Computed values

compound, case, theory, remark, "highest temperature of the ALD window, scanned from 50 to 400 °C [°C]"
"thermal ALD of Rh on Rh(111) from Rh(CH2CHCH2)(CO)2, then NH3, then H2", "doses: 10 Pa for 2 s then 100 Pa for 10 s then 100 Pa for 10 s, with 5 s purges", a mean-field microkinetic model on optB88-vdW//rev-vdW-DF2 (worse than guessing on published processes), "this model missed its lab check; the model has no sink for the precursor's carbon, so any that stays limits growth; no sign that the precursor is stable; the window has gaps", 225
"thermal ALD of Ru on Ru(10-15) from RuCp2, then O2", "doses: 10 Pa for 2 s then 100 Pa for 10 s, with 5 s purges", a mean-field microkinetic model on optB88-vdW//rev-vdW-DF2 (worse than guessing on published processes), "this model missed its lab check; every site acts as a step edge in the model; the precursor already loosens a ligand as it lands; the model has no sink for the precursor's carbon, so any that stays limits growth; no sign that the precursor is stable; saturation is unsure, as dense layers rebuild the surface", 400